Calculated properties

PBEsol run on trigonal AlBPSb [#156] finished: calculated minimum vertical band gap = 1.115 eV
HSE06@PBE run on tetragonal SnCdTe2 [#115] finished: calculated minimum vertical band gap = 1.136 eV